Simulation summary

Compound	Space group	System	Theory	Remark	Specific surface energy [J/m^2]	experiment
rock salt indium monoarsenide(110) surface	-	thickness t = 16.0 Å	r²SCAN+SOC	-	0.59	InAs (F-43m): surface energy 0.43 J/m² (single crystal, (110) face, indentation)
AgCu2PSe4	I-42m	(100) surface, 14.3 Å film	MS0	doubtful: it includes the strain energy of another functional's geometry	0.36	-
monoclinic Pt7Cu5(010) surface	C2/m, No. 12	thickness t = 8.1 Å	GGA-PBEsol	-	2.31	-
tetragonal hafnium dioxide (HfO2)	P42/nmc, No. 137	(100) surface, thickness t = 8.9 Å	r²SCAN	doubtful: the cell's symmetry or starting geometry may have kept it from a lower structure	1.75	-
tetragonal Hf5TaFe4(101) surface	P4/mmm, No. 123	thickness t = 9.2 Å	HSE	doubtful: it includes the strain energy of another functional's geometry	2.91	-
tetragonal YRh2Zn2(100) surface	P4/mbm, No. 127	thickness t = 18.0 Å	HSE	doubtful: it includes the strain energy of another functional's geometry	1.74	-
cubic CaYIr(110) surface	F-43m, No. 216	thickness t = 11.9 Å	PET-MAD-S 1.6+D3(BJ) (machine-learned potential)	-	1.11	-
rhombohedral Li2HCl(11-20) surface	R-3m, No. 166	thickness t = 5.0 Å	r²SCAN+D3(BJ)	doubtful: it includes the strain energy of another functional's geometry	0.55	-
cubic LiNbFeSn(110) surface	F-43m, No. 216	thickness t = 4.3 Å	SevenNet-l3i5+D3(BJ) (machine-learned potential)	-	1.63	-
tetragonal ErCo2Si2(100) surface	I4/mmm, No. 139	thickness t = 3.8 Å	GGA-PBEsol	-	2.25	-
tetragonal neptunium diarsenide (NpAs2)	P4/nmm, No. 129	(100) surface, thickness t = 9.8 Å	GGA-PBEsol	-	1.46	-
tetragonal Ti5CuAl4(101) surface	P4/mmm, No. 123	thickness t = 5.5 Å	GGA-PBEsol	-	2.31	-
AgPbAsS3	P21/c	(001) surface, 7.3 Å film	MACE-MPA-0 (machine-learned potential)	-	0.19	-
W3Mo2	Fmmm	(010) surface, 8.9 Å film	EAM (force field)	-	2.41	-
rhombohedral ScZrPSe(11-20) surface	R3m, No. 160	thickness t = 5.5 Å	PET-OMat-S (machine-learned potential)	-	1.21	-
tetragonal HgTlCl(100) surface	P4/nmm, No. 129	thickness t = 8.7 Å	HSE12	doubtful: it includes the strain energy of another functional's geometry	0.11	-